Calculated properties

Q: What does HSE give for the (0 0 1) facet of Ni$_{8}$Al [I4/mmm] (film 3.5 angstroms in thickness) (remark: doubtful: the cells may be in different spin or electronic states, so their differences needn't come from the stated change)?
A: The electronic density of states near the Fermi level (within about 0.2 eV) is 0.222 states/eV per atom, the spin polarization near the Fermi level is -9.65 % and the maximum local spin moment is 0.973 μB.

Task: estimate the r²SCAN result for MgSc2Ge2 [P4/mbm].
Answer: electronic density of states near the Fermi level (within about 0.2 eV) 0.279 states/eV per atom

Q: What does TASK give for hexagonal close-packed Al?
A: The electronic density of states near the Fermi level (within about 0.2 eV) is 0.358 states/eV per atom and the average electron speed at the Fermi level is 15.20 10⁵ m/s.

Task: estimate the HSE result for the (0001) facet of Ti$_{6}$Bi$_{2}$N [P$\bar{3}$m1] (film 14.4 angstroms in thickness).
Answer: electronic density of states near the Fermi level (within about 0.2 eV) 0.775 states/eV per atom

Task: estimate the r2SCAN+rVV10 result for the (0 0 1) facet of Ni$_{5}$GeAs$_{2}$ [Immm] (film 5.6 angstroms in thickness).
Answer: electronic density of states near the Fermi level (within about 0.2 eV) 0.905 states/eV per atom

Q: What does vdW-DF-C09 give for Sc$_{3}$Ru$_{2}$Cu [P4/mmm]?
A: The electronic density of states near the Fermi level (within about 0.2 eV) is 0.603 states/eV per atom.

Task: estimate the r²SCAN result for Pd$_{3}$Te$_{4}$ [R$\bar{3}$m].
Answer: electronic density of states near the Fermi level (within about 0.2 eV) 0.388 states/eV per atom

Task: estimate the optB86b-vdW result for the (100) surface of YAuBi2 [P4/nmm] (9.2 Å film) (remark: doubtful).
Answer: electronic density of states near the Fermi level (within about 0.2 eV) 0.546 states/eV per atom

Q: What does GGA-PBEsol give for the (100) surface of AgPS [Pnma] (5.9 Å film)?
A: The electronic density of states near the Fermi level (within about 0.2 eV) is 0.109 states/eV per atom.

Task: estimate the vdW-DF3-opt1 result for Cu$_{4}$Al [P$\bar{3}$m1].
Answer: electronic density of states near the Fermi level (within about 0.2 eV) 0.322 states/eV per atom

Task: estimate the rev-vdW-DF2 result for a 2D form of Nb$_{3}$Te$_{2}$ [I4/mmm] (1-layer).
Answer: electronic density of states near the Fermi level (within about 0.2 eV) 0.511 states/eV per atom

Q: What does r²SCAN give for a film, in (101) orientation, of Ca$_{5}$Ag$_{4}$Zn (film thickness ~7 Å, {510}-oriented with respect to the parent cubic axes, Li in place of the outermost Ag)?
A: The electronic density of states near the Fermi level (within about 0.2 eV) is 0.772 states/eV per atom.

Q: What does r2SCAN+D3(BJ) give for the (0 0 1) facet of CaPd$_{4}$P$_{2}$ [P4$_{2}$/mnm] (film 7.4 angstroms in thickness)?
A: The electronic density of states near the Fermi level (within about 0.2 eV) is 0.847 states/eV per atom.

Task: estimate the r²SCAN result for the (0 1 0) facet of Y$_{6}$C$_{2}$NTe$_{3}$ [C2/m] (film 11.3 angstroms in thickness).
Answer: electronic density of states near the Fermi level (within about 0.2 eV) 0.402 states/eV per atom

Q: What does r2SCAN+rVV10+SOC give for the (0 0 1) facet of V$_{2}$Mo$_{5}$ [C2/m] (film 6.8 angstroms in thickness)?
A: The electronic density of states near the Fermi level (within about 0.2 eV) is 0.952 states/eV per atom.

Q: What does PBEsol+D3(BJ) give for the (001) surface of MgLa2 [Cmcm] (5.7 Å film) (remark: doubtful: the cells may differ in a second way, such as a distortion that only some of them made, so their differences needn't come from the stated change)?
A: The electronic density of states near the Fermi level (within about 0.2 eV) is 1.453 states/eV per atom.

Task: estimate the r2SCAN+rVV10 result for the (11$\bar{2}$0) facet of MgLaPt$_{4}$Al$_{2}$ [R$\bar{3}$m] (film 8.6 angstroms in thickness).
Answer: electronic density of states near the Fermi level (within about 0.2 eV) 0.412 states/eV per atom

Q: What does DFT-LDA give for the (0 1 0) facet of Zr$_{4}$Co [Ibam] (film 12.6 angstroms in thickness)?
A: The electronic density of states near the Fermi level (within about 0.2 eV) is 1.332 states/eV per atom.

Task: estimate the HSEsol result for the (1 0 0) facet of Ag$_{4}$Cu$_{3}$ [C2/m] (film 9.4 angstroms in thickness).
Answer: electronic density of states near the Fermi level (within about 0.2 eV) 0.235 states/eV per atom

Q: What does TASK give for LaAuZn$_{2}$In [I$\bar{4}$m2]?
A: The electronic density of states near the Fermi level (within about 0.2 eV) is 0.559 states/eV per atom.

Task: estimate the GGA-PBEsol result for the (010) surface of BaAg5Zn2 [Immm] (7.6 Å film) (remark: doubtful).
Answer: electronic density of states near the Fermi level (within about 0.2 eV) 0.512 states/eV per atom

Q: What does GGA-PBEsol give for a film, in (010) orientation, of ScAu$_{5}$ (approx. thickness 8 Å, Cu instead of the outermost Au) (remark: doubtful)?
A: The electronic density of states near the Fermi level (within about 0.2 eV) is 0.507 states/eV per atom.

Task: estimate the vdW-DF2 result for a 2D form of Cu$_{2}$Sb$_{2}$Se$_{5}$ [C2/m] (2 ML).
Answer: electronic density of states near the Fermi level (within about 0.2 eV) 0.682 states/eV per atom

Task: estimate the MVS result for AuAgIn [I4mm].
Answer: electronic density of states near the Fermi level (within about 0.2 eV) 0.287 states/eV per atom and average electron speed at the Fermi level 12.11 10⁵ m/s